First-principles data

[r²SCAN+rVV10] free-standing ZrO2 slab (parent phase: polar orthorhombic Pca21, orientation: (111), cation layers: 5), 46 Å² surface cell with 4 O chemisorbed on each side in a peroxide configuration, polar along [001] (remark: not checked against measurements): polar displacement in the middle of the film as a fraction of the bulk value, along the bulk displacement direction = 67 %, size of the in-plane polar shift between the cation and anion sublattices in the middle of the film = 0.196 angstrom, polar cation shift u⊥ w.r.t. anions (film center, toward the + face) = 0.058 angstrom
[B2GP-PLYP-D3(BJ)//ωB97X-D3(BJ)] dissociative ionization of gaseous V(NH2)4 to V(NH2)3⁺ + NH2 + 2e⁻ by electron impact (remark: not checked against measurements): thermochemical threshold Eth(0 K) = 10.14 eV
[r²SCAN+rVV10] a free-standing (110) film of 4 cation layers cut from monoclinic (P21/c) HfO2, bare (remark: not checked against measurements): distance between cation planes 1 and 2, counting inward from the surface (average of top and bottom faces) = 1.183 angstrom, distance between cation planes 2 and 3, counting inward from the surface (average of top and bottom faces) = 2.404 angstrom
[DD-PBE0] interstitial O in amorphous In-Ga oxide (In:Ga = 1:5), at a site where it rests at charge 0 as a peroxide ion, with O bonded to Ga at 1.97 Å, Ga at 2.01 Å, and O bonded to Ga at 1.92 Å, Ga at 2.02 Å (remark: a learned potential made the glass; not checked against measurements, and a related check on crystals missed; one site in one model): (0/2-) thermodynamic transition level below the conduction band edge = 1.80 eV, (0/2-) thermodynamic transition level above the valence band edge = 2.42 eV
[transition-state theory on rev-vdW-DF2//r²SCAN+rVV10] bare Cu(111) slab, HfCl4 adsorbed on a full inhibitor layer of 1,2,4-triazole (bound by triazole → C2H2N3* + ½ H2; 5.4 per nm²), lateral cell area 1.48 nm², under 10 Pa of gas (remark: not checked against measurements; with estimated vibrations): common logarithm of the fraction of sites occupied by the intact molecule at equilibrium at 250 °C, disregarding reactions = 0.0
[r²SCAN + harmonic transition-state theory] Ta (Im-3m), Cl migration by the interstitial mechanism (remark: not checked against measurements; most of the impurity would be trapped at vacancies, so a measured diffusivity would be lower): log10 diffusivity (m²/s, T = 100 °C) = -21.6, log10 diffusivity (m²/s, T = 400 °C) = -15.0, log10 diffusivity (m²/s, T = 800 °C) = -12.0, apparent activation energy of the diffusion coefficient at 400 °C = 1.09 eV, common logarithm of the diffusion frequency factor D₀ in m²/s at 400 °C = -6.8
[r²SCAN+rVV10] hydrogen-passivated silicon (001) 2×1 surface with one buried Ge atom just under the reaction site, reaction Si3H8(g) + H* → SiH3* + Si2H6(g) (exchange with a surface group; the molecule's Si atom gives one of its own H atoms to the leaving group, and takes the surface's) at a surface Si atom, 2.36 nm² simulation cell: lower bound on the imaginary mode frequency at the first-order saddle point = 43 cm⁻¹
[optB86b-vdW on r²SCAN geometries] cubic hafnium mononitride (HfN) (Fm-3m), Al incorporated on the N sublattice (remark: not checked against measurements): solution energy of Al relative to bulk Al and N2 = 8.40 eV
[scalar-relativistic r²SCAN] Br + Tl system (two neutral atoms in free space), lowest of the calculated electronic states: energy separation of the two lowest-lying electronic configurations found at an internuclear distance of 0.8 Å = 0.50 eV, energy separation of the two lowest-lying electronic configurations found at an internuclear distance of 0.9 Å = 0.98 eV
[RPBE on r²SCAN geometries] cubic molybdenum (Mo) (Im-3m), P substituting for Mo at the unstable stacking fault for 1/2[1-11] slip on (110) (remark: not checked against measurements; the reference site may not be converged): ΔE_seg (site adjacent to the fault plane, nearest position, negative = segregation favored) = -0.914 eV
[DFT (r2SCAN)] Zn/Ti co-substituted wurtzite AlN with cation-site fractions of 16.7% Zn and 16.7% Ti, (0001) growth plane, -1% biaxial strain, one quasi-random Al32Zn8Ti8N48 simulation cell, free of domain walls (remark: not checked against measurements): elastic stiffness C11 = 352 GPa, elastic stiffness C12 = 151 GPa, elastic stiffness C13 = 122 GPa, elastic stiffness C33 = 325 GPa, elastic stiffness C44 = 93 GPa
[r²SCAN+rVV10] adsorbed N2H4 on β-Si3N4(0001) terminated with 6.0 F plus 6.0 NH per nm², intact molecule, surface coverage 0.67 nm^-2 (remark: not checked against measurements): adsorption energy E_ads (negative = exothermic) = -0.57 eV
[HISS] H interstitial near the m-HfO2(001)/a-SiO2 interface, depth of 0.9 Å in amorphous SiO2 from interface 1, 1 O neighbor(s) in charge state +1, 1 Si neighbor(s) in charge state -1 (remark: one site in one model; the H stays a proton, with its electrons on the stack's own atoms; the same calculation in HSE06 missed its lab check): disproportionation energy U_eff for 2 D^q → D^(q+1) + D^(q−1), q = 0 = -3.36 eV
[RPBE ΔSCF on r²SCAN+rVV10 geometries] bare NiSi(010), in the setting Pnma, whose b is the shortest axis, C atom (bonded to 3 H and S) of intact adsorbed MeSH, coverage 0.89 per nm² (remark: its lab check passed, but had no case like this; the thin slab distorts; the surface is metastable, as it has a lower form; at best metastable, as a reacted form is lower): binding energy of the C 1s photoemission line (zero at the Fermi level, calibrated using one measured line) = 285.42 eV
[DFT (r2SCAN)] amorphous InGaZnO_x (In/Ga/Zn molar ratio 2/1/1), O atom (bonded to 2 In, 1 Ga and 1 Zn; 3.11 Å from the defect) at an O vacancy (charge +2; the missing O was bonded to 2 In and 1 Zn; nearest metals In at 2.5 Å, In at 2.5 Å, Zn at 2.6 Å, Ga at 2.7 Å and Ga at 3.4 Å) (remark: such values missed their lab check; a learned potential made the glass; the sign means little, as η is near 1): electric quadrupole coupling constant C_Q of the O-17 nucleus = 2.08 MHz, asymmetry parameter η of the electric field gradient tensor = 1
[LC-ωPBE] near-interface Ga dangling bond with three N back-bonds at SiO2 on both polar faces of GaN, 0.7 Å into the GaN from interface 1, the Ga face, (0001), of GaN against SiO2, total charge 0, reaction: Ga• + NH3 → Ga-NH2 + H (remark: one path at one site in one model; the dangling bond's spin starts on another atom; the released atom ends up bonded, not free; not checked against measurements): formation energy of the initial state from the neutral dangling bond and gas-phase NH3 = -0.93 eV, ETS − E(DB⁰) − E(NH3, gas) = 0.46 eV, final-state energy, EFS, with the bare neutral dangling bond and NH3 in the gas phase as the energy zero = 0.40 eV
[rev-vdW-DF2] the reaction Al(Me-amd)(CH3)* → Al(CH3)* + Me-amd* on Ru(10-11), Me-amd: N,N'-dimethylacetamidinate (remark: this method missed its lab check): transition-state energy relative to the adsorbed reactant = 0.35 eV
[RPBE//rev-vdW-DF2] dissociation of adsorbed SiH into adsorbed H and Si on the Si-terminated PtSi(011) surface (lattice parameters b < a < c) (remark: not checked against measurements): reaction energy E_rxn, non-interacting separate adsorbates = -0.44 eV
[DFT (r2SCAN)] amorphous gallium-zinc oxide (5:1 Ga:Zn), O atom (bonded to 3 Ga; to 4 Ga without the defect; 3.36 Å from the defect) at interstitial H (charge +1; as a hydroxyl; nearest metals Ga at 2.3 Å, Ga at 2.4 Å, Ga at 2.5 Å, Ga at 2.5 Å and Ga at 3.1 Å) (remark: not checked against measurements; a learned potential made the glass; without the cell's charged background, about 0.2 eV higher per unit of positive charge; with the core hole its sign may differ): initial-state O 1s binding energy relative to the average for oxygen in the defect-free film = -0.55 eV, O 1s binding energy shift without final-state effects, relative to the same atom in the absence of the defect = -0.82 eV
[hybrid DFT (HSE06)] O interstitial in amorphous Ga2O3, mean over 8 sites with 3 Ga around the defect's anion, Fermi level at the conduction band minimum, against ½O2 (remark: a learned potential made the glass; not checked against measurements, and a related check on crystals missed): E^f (q = -2) = -2.18 eV
[ωB97M-V//ωB97X-D3(BJ)] gaseous Zn(OSiH3), name: (siloxo)zinc (remark: not checked against measurements): first vertical ionization energy = 8.97 eV, VEA = 1.85 eV, adiabatic electron affinity Eea = 2.12 eV, vertical detachment energy (VDE) of the anion = 2.52 eV
[rev-vdW-DF2] SiI4* on the Si-terminated hexagonal MoSi2(10-11) surface: longest iodine-silicon bond length in the adsorbate = 2.48 angstrom
[transition-state theory on ωB97M-V//r²SCAN+rVV10] amorphous SiO2 with 4.1 OH per nm², reaction O-H* + HfCp(NMe2)3 → O-Hf(C5H5)(NMe2)2* + HNMe2 (HfCp(NMe2)3 = (cyclopentadienyl)tris(dimethylamido)hafnium) at a full inhibitor layer of butyl(dimethylamino)dimethylsilane (bound by SiMe2(nBu)(NMe2) + H* → SiC6H15* + C2H7N; 2.1 per nm²), less one molecule per cell,, 1.45 nm² cell, gas at 10 Pa (remark: not checked against measurements; an unconfirmed saddle; one patch of a glass that a learned potential made; the slab has a lower form; with estimated vibrations): log10 of the net rate per site in s⁻¹ at 150 °C, ignoring competing reactions = 4.1, log10 of the net rate per site in s⁻¹ at 250 °C, ignoring competing reactions = 4.0, log10 of the net rate per site in s⁻¹ at 350 °C, ignoring competing reactions = 3.5
[r²SCAN-D4//ωB97X-D3(BJ)] the gas-phase dissociative ionization e⁻ + AlMe2(OH2) → AlMe2 + H2O⁺ + 2 e⁻ (remark: not checked against measurements): thermochemical threshold Eth(0 K) = 12.92 eV
[rev-vdW-DF2//r²SCAN+rVV10] amorphous InGaZnO4 with 6.9 OH per nm², reaction [C4H9S]* + Hf(NMe2)4 → NMe2* + [C4H9S]Hf(NMe2)3 (Hf(NMe2)4 = tetrakis(dimethylamido)hafnium) at a full inhibitor layer of butanethiol (bound by BuSH + OH* → C4H9S* + H2O; 5.2 per nm²), less one molecule per cell,, 1.16 nm² cell (remark: not checked against measurements; one patch of a glass that a learned potential made; the slab has a lower form): ΔE, separated reactants → adsorbed products = 0.29 eV, reaction energy from the separated reactants to the separated products = 0.92 eV
[ωB97X-D3(BJ)] gaseous SnH2(py)⁺, doublet, cation of: dihydrido(pyridine)tin: Hirshfeld charge on Sn = 0.56 e, Hirshfeld charge q per single-atom H ligand on the central Sn = -0.04 e, Hirshfeld charge on the pyridine ligand = 0.51 e, Hirshfeld spin population on the Sn atom = 0.76, unpaired spin population on each terminal H of the central Sn from Hirshfeld analysis = 0.09, Hirshfeld spin population on the pyridine ligand = 0.06
[transition-state theory on r²SCAN+rVV10] non-crystalline Ta2O5 with 4.7 surface OH groups per square nanometer, reaction O-H* + HfCl4 → O-HfCl3* + HCl at a full inhibitor layer of butanethiol (bound by BuSH + OH* → C4H9S* + H2O; 3.1 per nm²), lateral cell area 1.27 nm², under 10 Pa of gas (remark: not checked against measurements; an unconfirmed saddle; one patch of a glass that a learned potential made; the slab has a lower form; with estimated vibrations): log10 of the net rate per site in s⁻¹ at 150 °C, ignoring competing reactions = 2.9, log10 of the net rate per site in s⁻¹ at 250 °C, ignoring competing reactions = 4.0, log10 of the net rate per site in s⁻¹ at 350 °C, ignoring competing reactions = 4.0
[PBEsol + transition-state theory with r²SCAN vibrations] orthorhombic rhodium silicide (RhSi) (Pnma), Rh-rich by 0.2 at.% (remark: the same calculation in r2SCAN missed its lab check on diffusion in compounds; a lower path may exist): diffusion activation energy Q in the a direction at 300 °C for net transport of entire formula units (not tracer diffusion) = 2.46 eV, log10 of the mass-transport (not tracer) diffusion coefficient of whole formula units in cm²/s at 100 °C along the a axis = -36.7, log10 of the mass-transport (not tracer) diffusion coefficient of whole formula units in cm²/s at 300 °C along the a axis = -25.1, log10 of the mass-transport (not tracer) diffusion coefficient of whole formula units in cm²/s at 400 °C along the a axis = -21.9
[DD-PBE0 on HSE06 geometries] diamond cubic silicon (Fd-3m), substitutional Sn adjacent to substitutional In, spin-1/2 defect with charge 0 in a roughly C_3v configuration: total indium spin population = 0.13 electrons, total silicon spin population = 0.65 electrons, total tin spin population = 0.22 electrons
[DFT (r2SCAN)] H_O in a-InSnO (In:Sn = 9:1), one H–Sn bond (1.98 Å) and one H–In bond (2.07 Å), first O neighbour of H at 2.48 Å, defect in the -1 charge state (remark: a learned potential made the glass; this method's wavenumbers just missed their lab check): frequency of the highest harmonic H mode = 1137 cm⁻¹, H Bader charge = -0.50 e
[r²SCAN+rVV10//rev-vdW-DF2] Ti(CH2)(CH3)Cp2 adsorbed on Al-terminated Al3Ti(110) (remark: the same calculation in rev-vdW-DF2 missed its lab check): ΔEf (vs. Ti(s), CH4(g), H2(g)) = 12.00 eV
[PBE0-D3(BJ)/SMD//B3LYP-D4 with no outer waters] the aqueous conversion of [WO(HO2)(H2O2)(O2)(OH)] (roughly pentagonal bipyramidal, singlet, ligand bound by 3 O and 2 OH, protonated at O and coordinated O ×2) to [WO(HO2)2(O2)(H2O)] (pentagonal bipyramidal, singlet, ligand bound by 4 O and 1 OH, protonated at O and coordinated O), balanced by liquid water; ligand, in any protonation state: peroxide (remark: not checked against measurements): standard Gibbs free energy change at 25 °C = 3.3 kJ mol⁻¹